Calculated properties

crystal & space group & functional & remark & volume per atom [A^3/atom] \\
\hline
Pd$_{2}$AuGa$_{2}$ & P4/mbm, tetragonal & DFT-r2SCAN & - & 15 \\
V$_{3}$Rh$_{5}$ & Amm2, orthorhombic & DFT-PBEsol & - & 13 \\
Zr2Ir2FeNiAl2 & P-4m2 & PET-OMat-S (machine-learned potential) & - & 15 \\
Y$_{2}$Pd$_{2}$In & P4/mbm, tetragonal & PET-OMAD-S (machine-learned potential) & - & 21 \\
Ba$_{2}$HgO$_{3}$ & C2/c, monoclinic & DFT-PBEsol & - & 19 \\
BaPtGa & P213 & DFT-r2SCAN & - & 27 \\
LiAg$_{3}$Cd$_{2}$Ge$_{2}$Se$_{6}$Te$_{2}$ & P1, triclinic & DFT-r2SCAN & - & 27 \\
Zr$_{4}$Sn$_{2}$CN & P$\bar{3}$m1, trigonal & PET-OMAD-S (machine-learned potential) & - & 17 \\
CaZrAsPO$_{8}$ & Cm, monoclinic & BEEF-vdW & - & 14 \\
Mg$_{2}$PtSn & P4/mmm, tetragonal & DFT-PBEsol & - & 19 \\
HfNbCSn & P$\bar{3}$m1, trigonal & DFT-r2SCAN & - & 17 \\
CoNi3 & R-3m & DFT-HSE06 & doubtful: the cell isn't fully relaxed & 11 \\
Ca$_{5}$Ag$_{4}$Zn & P4/mmm, tetragonal & MACE-MPA-0 (machine-learned potential) & - & 26 \\
ordered Rb$_{0.5}$K$_{0.5}$N$_{3}$ & I422, tetragonal & DFT-HSE06 & - & 18 \\
Ta$_{4}$Co$_{5}$IrAl$_{6}$ & Fmm2, orthorhombic & DFT-PBEsol & - & 14 \\
Ta$_{2}$Mo$_{2}$C$_{3}$ & C2/m, monoclinic & r²SCAN+D3(BJ) & - & 12 \\
InGa5Al4P6Sb4 & C2 & SevenNet-0+D3(BJ) (machine-learned potential) & - & 24 \\
Hf$_{4}$NbN$_{4}$ & I4/m, tetragonal & DFT-PBEsol & - & 12 \\
Zr2NbVO8F2 & Cm & DFT-PBEsol & - & 14 \\
CdZrF$_{6}$ & Fm$\bar{3}$m, cubic & DFT-HSE06 & - & 19 \\
ordered In$_{2}$Se$_{0.25}$S$_{0.75}$ & Cm, monoclinic & DFT-HSE06 & - & 25 \\
Ta$_{2}$V$_{3}$Mo & R$\bar{3}$m, rhombohedral & DFT-PBEsol & - & 15 \\
Mg$_{2}$Cu$_{4}$SiGeS$_{6}$Se$_{2}$ & Cm, monoclinic & DFT-HSE06 & - & 20 \\
Sc$_{2}$Cu$_{2}$Sn & Cmmm, orthorhombic & DFT-r2SCAN & - & 18 \\